Ba3SrTaNbO9 in P3m1, trigonal
functional: HSE06
remark: doubtful: it includes the strain energy of another functional's geometry
Ba3SrTa2O9–Ba3SrNb2O9 mixing energy (P-3m1 endmembers as reference): 0.013 meV/atom